Task: estimate the r2SCAN+rVV10 result for the reaction GeH4(g) → GeH3* + H* (dissociative adsorption) at neighbouring atoms of two dimers in one row (bare Si and bare Si) on otherwise H-covered Si(001)-2×1 (2.36 nm² cell) (remark: this method missed its lab check on barriers; the saddle may be that of another motion).
Answer: activation barrier (from the adsorbed state) 0.02 eV, transition-state energy (relative to the separated reactants) -0.13 eV and reverse barrier 2.48 eV

Q: What does RPBE//r2SCAN+rVV10 give for the ligand transfer F* + Ga(NMe2)3 → NMe2* + GaF(NMe2)2, which hands NMe2 to a top Hf atom (originally bonded to 5 F and 3 O) on F-terminated m-HfO2(-111) (18.3 F nm⁻²) (lateral cell area of 1.31 nm²) (remark: r2SCAN+rVV10 missed its lab check on barriers; a higher saddle may lie on the way; a lower path may exist; the starting site has a lower form; the surface is metastable, as it has a lower form)?
A: The activation barrier (from the adsorbed state) is -0.22 eV, the transition-state energy (relative to the separated reactants) is 0.42 eV, the reverse barrier (from the adsorbed products) is 0.87 eV and the overall barrier (largest rise from any state to a later one, desorption included) is 1.02 eV.

Q: What does rev-vdW-DF2//r2SCAN+rVV10 give for the reaction WF6 → WF5* + F* (dissociative adsorption) on (0001)-oriented Ru surface carrying 25% of a monolayer of O in hcp hollows with 2×2 ordering (1.01 nm² slab cell) (remark: r2SCAN+rVV10 missed its lab check on barriers; the saddle covers only part of the step)?
A: The activation barrier (from an intermediate) is 0.30 eV, the transition-state energy (relative to the separated reactants) is -0.56 eV, the reverse barrier is 0.06 eV and the overall barrier (largest rise from any state to a later one) is 0.30 eV.

Q: What does HSE06-D3(BJ)//r2SCAN+rVV10 give for the reaction O-H* + SiMe3(NMe2) → O-SiMe3* + HNMe2 (first ligand exchange) on OH/NH-terminated β-Si3N4(0001) (6.0 OH nm⁻², 6.0 NH nm⁻²) (1.50 nm² slab cell) (remark: r2SCAN+rVV10 missed its lab check on barriers)?
A: The activation barrier (from the adsorbed state) is 0.63 eV, the transition-state energy (relative to the separated reactants) is -0.34 eV, the reverse barrier (from the adsorbed products) is 1.59 eV and the overall barrier (largest rise from any state to a later one, desorption included) is 0.91 eV.

Task: estimate the HSE06-D3(BJ)//r2SCAN+rVV10 with a ωB97M-V cluster correction result for the reaction Ge2H6(g) → GeH3* + GeH3* (dissociative adsorption) at the two atoms of one dimer (bare Ge and bare Ge) on 2×1-reconstructed Ge(001), otherwise Cl-terminated (2.56 nm² slab cell) (remark: r2SCAN+rVV10 missed its lab check on barriers; a lower path may exist).
Answer: activation barrier (from the adsorbed state) 1.26 eV, transition-state energy (relative to the separated reactants) 0.35 eV and reverse barrier 2.71 eV

Q: What does HSE06-D3(BJ)//r2SCAN+rVV10 give for the reaction O-Zr(C5H5)(NMe2)2* + H2O → O-Zr(C5H5)(NMe2)(OH)* + HNMe2 (co-reactant's ligand exchange; following O-H* + ZrCp(NMe2)3 → O-Zr(C5H5)(NMe2)2* + HNMe2; the grafted Zr is bonded to one O of the surface) on hydroxylated α-cristobalite SiO2(101) with 4.9 single silanols per nm² (1.63 nm² slab cell) (remark: r2SCAN+rVV10 missed its lab check on barriers; a barrierless path may exist)?
A: The activation barrier (from the adsorbed state) is 0.36 eV, the transition-state energy (relative to the separated reactants) is -0.34 eV, the reverse barrier (from the adsorbed products) is 0.57 eV and the overall barrier (largest rise from any state to a later one, desorption included) is 0.36 eV.

Task: estimate the rev-vdW-DF2 on r2SCAN+rVV10 geometries result for the reaction Si-O + H2O → Si-OH + H-O of one molecule with one Si-O bond in glassy La2Si2O7 (for one 1.61 Å Si–O bond chosen for a low-energy transition state, attacked Si bonded to 4 O, leaving O bonded to 1 Si and 2 La at 115° and 144° to that bond) (remark: barely checked against measurements; a learned potential made the glass; other bonds change too; probably about 0.2 eV too low, to judge by coupled cluster on molecules; the search is unsure in glasses with a metal; the highest of 2 saddles; includes the molecule's move from another atom, where it may react more easily; the attacked bond doesn't fully break).
Answer: activation barrier (from the molecule's lowest state beside the bond) 0.43 eV

Q: What does r2SCAN+rVV10 give for the reaction O-[C5H13O2Si]* + MoCl5 → O-MoCl4* + [C5H13O2Si]Cl at a full inhibitor layer of trimethoxy(propyl)silane (bound by Si(nPr)(OMe)3 + H* → SiC5H13O2* + CH4O; 1.8 per nm²) on H/O/TiN(111) with a full O layer on the next-layer N sites and an H:O ratio of 1:3, H sitting on O (lateral cell area: 1.62 nm²) (remark: not checked against measurements; the adsorbed precursor is ionized, so this holds only at about one per cell)?
A: The activation barrier (from the adsorbed state) is 2.43 eV.

Task: estimate the rev-vdW-DF2//r2SCAN+rVV10 result for the reaction In (adatom) + Al (top layer) → In (top layer) + Al (adatom) (an adatom's exchange into the top layer) on clean AlN(10-10) (1.23 nm² cell) (remark: not checked against measurements).
Answer: activation barrier 2.81 eV and reverse barrier 0.63 eV

Q: What does RPBE//r2SCAN+rVV10 give for the reaction BH3(g) → BH2* + H* (dissociative adsorption) at the two atoms of one dimer (bare Si and bare Si) on clean (2×1)-reconstructed Si0.25Ge0.75(001) under −3.0% epitaxial strain, matched to Si (2.36 nm² slab cell) (remark: r2SCAN+rVV10 missed its lab check on barriers; one random arrangement of the alloy)?
A: The activation barrier (from the adsorbed state) is 0.09 eV, the transition-state energy (relative to the separated reactants) is -1.44 eV and the reverse barrier is 0.05 eV.

Q: What does PBE0-D3(BJ) on r2SCAN+rVV10 geometries give for the reaction Mg-O + H2O → Mg-OH + H-O of one molecule with one Mg-O bond in glassy MgAl2O4 (bond with min. ETS among those tested) (remark: barely checked against measurements; a learned potential made the glass; probably about 0.2 eV too low, to judge by coupled cluster on molecules; the search is unsure in glasses with a metal; the molecule may have easier ways to react)?
A: The activation barrier (from the molecule's lowest state beside the bond) is 0.04 eV.

Q: What does r2SCAN+rVV10 give for the reaction H2(g) + Cl* → H* + HCl(g) (exchange with a surface group; the two bonds swap partners) at a surface Si atom on Cl-terminated Si(001)-(2×1) with one subsurface P atom directly below the reaction site (2.36 nm² slab cell) (remark: not checked against measurements)?
A: The activation barrier (from the adsorbed state) is 1.97 eV, the transition-state energy (relative to the separated reactants) is 1.95 eV and the reverse barrier (from the adsorbed products) is 1.32 eV.

Task: estimate the HSE06-D3(BJ)//r2SCAN+rVV10 result for the reaction N-H* + SiH3Cl → N-SiH3* + HCl on amorphous Si2N2O with 1.7 NH2, 3.4 OH and 3.4 NH per nm² (1.18 nm² cell) (remark: r2SCAN+rVV10 missed its lab check on barriers; its edge-sharing tetrahedra may be unusually reactive; one patch of a glass that a learned potential made; the saddle may be that of another motion; the slab has a lower form).
Answer: activation barrier (from the adsorbed state) 0.61 eV and transition-state energy (relative to the separated reactants) 0.09 eV

Q: What does r2SCAN+rVV10 give for the reaction MoOF4 → MoOF3* + F* on OH-terminated amorphous Ta2O5 (4.7 OH nm⁻²) (lateral cell area: 1.27 nm²) (remark: this method missed its lab check on barriers; includes a surface proton's move; one patch of a glass that a learned potential made; the slab has a lower form)?
A: The activation barrier (from the adsorbed state) is 0.48 eV.

Q: What does optB88-vdW//r2SCAN+rVV10 give for the reaction RuO3(OH)* + H2 → RuHO3* + H2O on hydroxylated monoclinic ZrO2(-111), with 4.5 bridging OH per nm², carrying the product of O-H* + RuO4 → O-RuO3(OH)* (lateral cell area: 1.33 nm²) (remark: not checked against measurements)?
A: The activation barrier (from the adsorbed state) is 1.09 eV, the transition-state energy (relative to the separated reactants) is 0.99 eV, the reaction energy (from the separated reactants to the adsorbed products) is 0.17 eV, the reaction energy (from the separated reactants to the separated products) is 1.01 eV, the reaction energy (from the separated reactants to the separated products, with the surface annealed) is 0.45 eV and the desorption energy of the gaseous product is 0.84 eV.

Q: What does ωB97M-V//r2SCAN+rVV10 give for the reaction AlCl3(g) + NH2* → NH(AlCl2)* + HCl(g) (exchange with a surface group; the two bonds swap partners) at a surface Ga atom on H-passivated GaN(0001), except at the reaction site (θ_H = 0.75 ML, neighbouring Ga site occupied by H, cell area 1.05 nm²) (remark: not checked against measurements; no saddle was found; the surface rearranged as it relaxed)?
A: The activation barrier (from the adsorbed state) is 2.28 eV and the overall barrier (largest rise from any state to a later one, desorption included) is 2.28 eV.

Q: What does rev-vdW-DF2//r2SCAN+rVV10 give for the reaction Mg (adatom) + Ga (top layer) → Mg (top layer) + Ga (adatom) (an adatom's exchange into the top layer) on clean (11-20) face of GaN (1.14 nm² slab cell) (remark: not checked against measurements)?
A: The activation barrier is 0.66 eV and the reverse barrier is 1.45 eV.

Task: estimate the rev-vdW-DF2//r2SCAN+rVV10 result for the reaction H2O → OH* + H* (dissociative adsorption) on uncovered Rh(111) surface (0.99 nm² slab cell) (remark: r2SCAN+rVV10 missed its lab check on barriers; its electronic state is in doubt; r2SCAN+rVV10's magnetism here may be an artefact).
Answer: activation barrier (from the adsorbed state) 0.93 eV, transition-state energy (relative to the separated reactants) 0.43 eV and reverse barrier 0.90 eV

Q: What does r2SCAN+rVV10 give for the reaction SiF4(g) → SiF3* + F* (dissociative adsorption; SiF3 goes to the C atom and F to the Si atom) at two bonded surface atoms (bare Si and bare C) on otherwise hydrogen-covered 4H-SiC(11-20) (1.07 nm² slab cell) (remark: this method missed its lab check on barriers)?
A: The activation barrier (from the adsorbed state) is 0.15 eV, the transition-state energy (relative to the separated reactants) is -0.22 eV, the reverse barrier is 2.58 eV and the overall barrier (largest rise from any state to a later one) is 0.15 eV.

Q: What does optB88-vdW//r2SCAN+rVV10 give for the reaction C4H9S* + H2O → BuSH + OH* at a full inhibitor layer of butanethiol (bound by BuSH + OH* → C4H9S* + H2O; 2.7 per nm²) on OH-terminated amorphous TiO2 (4.1 OH nm⁻²) (lateral cell area: 1.46 nm²) (remark: r2SCAN+rVV10 missed its lab check on layers' densities and losses; one patch of a glass that a learned potential made)?
A: The activation barrier (from the adsorbed state) is 0.64 eV, the transition-state energy (relative to the separated reactants) is -0.14 eV, the reaction energy (from the separated reactants to the adsorbed products) is -0.80 eV, the reaction energy (from the separated reactants to the separated products) is 0.34 eV and the desorption energy of the gaseous product is 1.14 eV.

Q: What does rev-vdW-DF2//r2SCAN+rVV10 give for the reaction HfCl3* → HfCl2* + Cl* (further dissociation; following HfCl4 → HfCl3* + Cl*; the grafted Hf is bonded to three O of the surface) on clean a-InGaZnO4 slab (periodic cell with a 1.16 nm² cross section) (remark: not checked against measurements; one patch of a glass that a learned potential made; other bonds change too)?
A: The activation barrier is 0.34 eV and the reverse barrier is 0.03 eV.

Task: estimate the r2SCAN+rVV10 result for the etch step (*Ge)2(*GeH)Si(OH) + H2O(g) → (*Ge)2Si(OH)2 + *GeH2 (H2O breaking the Si-Ge dimer bond) on H-terminated Si0.5Ge0.5(100)-(2×1) with one H per dimer atom (at the Si atom initially bonded to one O (1.66 Å) and three Ge (2.39, 2.39, 2.46 Å), 2.46 Å bond cleaved, 1.22 nm² surface cell) (remark: this method missed its lab check on barriers; one random arrangement of the alloy).
Answer: activation barrier (from the adsorbed state) 1.17 eV, transition-state energy (relative to the separated reactants) 0.69 eV and reverse barrier 1.69 eV

Q: What does r2SCAN+rVV10 give for the reaction pyrrole → C4H4N* + H* (by C-H scission) on bare W(110) slab (lateral cell area: 1.13 nm²) (remark: this method missed its lab check on barriers)?
A: The activation barrier (from the adsorbed state) is 0.87 eV and the transition-state energy (relative to the separated reactants) is -1.87 eV.

Q: What does HSE06-D3(BJ)//r2SCAN+rVV10 give for the reaction C10H23OSi* + H* → C10H24OSi at a full inhibitor layer of (dimethylamino)dimethyl(octyl)silane (bound by SiMe2(nOct)(NMe2) + H* → SiC10H23* + C2H7N; 2.7 per nm²) on OH-terminated amorphous Al2O3 (7.2 OH nm⁻²) (lateral cell area: 1.11 nm²) (remark: r2SCAN+rVV10 missed its lab check on layers' densities and losses; crowded by its periodic images; one patch of a glass that a learned potential made; the slab has a lower form)?
A: The activation barrier is 0.40 eV.